Crystal, Space group, Case, Functional, Remark, Result
Zr2SSe2Te, Cm, "sheet, 2 layers", HSE06+D3(BJ), doubtful: this k-mesh is coarse for a metal, electron affinity 5.0 eV
(110) Sr₃Al₂Ge₄ surface, C2/m, d_slab = 7.9 Å, r2SCAN, -, ionization potential 3.0 eV
Cs₂LiTlCl₆, Fm-3m, "Pb replacing Li (Pb_Li), 1 out of 4", SG4, doubtful, substitution energy 1.7 eV
SrCu₂O₂, I4₁/amd, -, HSE06+BSE, -, binding energy of the lowest direct exciton 0.326 eV; refractive index at 589 nm with excitons 2.501